1. triclinic In2TeS5 in P1, No. 1: derived from HSE06, and from the study of self-trapping (r2SCAN+rVV10, with the carrier's self-interaction removed), with any spin-orbit correction calculated band gap, with any spin-orbit shift, less the depth of the self-trapped hole's level 1.67 eV